Crystal  Space group  Case  Theory  Remark  Result
Sc2BiO  P4/nmm  -  SevenNet-l3i5 (machine-learned potential)  -  single-crystal elastic constant C11 119.7 GPa; single-crystal elastic constant C12 132.7 GPa; single-crystal elastic constant C13 36.58 GPa; single-crystal elastic constant C33 182.2 GPa; single-crystal elastic constant C44 0.24 GPa
Ni2CoVSi5  Imm2, #44  (100) facet, 5.7 Å film  DFT (LDA)  -  electronic DOS in a window of about ±0.2 eV centered on the Fermi energy 0.506 states/eV per atom
W8Nb  -  (100) slab, about 10 Å thick  hybrid DFT (HSE06)  -  electronic DOS in a window of about ±0.2 eV centered on the Fermi energy 0.461 states/eV per atom
AlCrTa6C4  P-6m2, #187  neutral Al-on-Ta antisite (AlTa) (site 1 of 3), 48-atom cell, from the pure elements  DFT (PBEsol)  -  defect formation enthalpy ΔHf 1.99 eV
Sr2AlBiO6  I4/m  (100) surface, 11.1 Å film  EV93  -  valence band maximum below the vacuum level 5.12 eV
Al2Cu4TiSc  Fddd, #70  neutral Ti-on-Al antisite (TiAl), 32-atom cell, from the pure elements  DFT (PBEsol)  -  defect formation enthalpy ΔHf 1.80 eV
Ni8Co4Y  C2/m, #12  -  DFT (PBEsol)  -  lattice constant a 9.333 Å; unit-cell edge length b 8.131 Å; unit-cell parameter c 4.581 Å
Ti3TaC2  R-3m  B substituting for C (next to 6 Ti), 1 in 8  PET-OMAD-S (machine-learned potential)  -  ΔE_sub 1.37 eV
ZnMgSSe  Pm, #6  -  DFT (PBEsol)  -  theoretical band gap Eg 1.92 eV
LaMg8  I4/mmm, #139  (110) facet, 20.3 Å film  r2SCAN+SOC  doubtful: it includes the strain energy of another functional's geometry  E_surf 0.81 J m⁻²
Zn2SnO4  Cmmm  -  evGW0@r2SCAN  -  theoretical Eg (direct) 2.748 eV
SrNiTeO6  P312  (11-20) surface, 7.5 Å film  DFT (PBEsol)  doubtful: the cells may be in different spin or electronic states, so their differences needn't come from the stated change  electron affinity (EA) 5.93 eV
CmCl3  P63/m, #176  (0001) facet, 6.2 Å film  DFT (r2SCAN)  -  E_surf 0.46 J m⁻²
SrCaGe  P31m  Zr substituting for Sr, 1 in 9  DFT (r2SCAN)  -  lattice constant a 8.075 Å; unit-cell parameter c 4.771 Å; mean dopant–neighbour distance over the 15 closest atoms 3.645 Å; change in cell volume per atom -2.765 %
NiCu4Al2  Cm  (010) surface, 5.4 Å film  HSEsol  doubtful  electronic DOS in a window of about ±0.2 eV centered on the Fermi energy 0.234 states/eV per atom
Y3SbO7  Cmcm, #63  Ge substitutional on Sb (GeSb), 1 in 4  DFT (PBEsol)  -  ΔE_sub 1.10 eV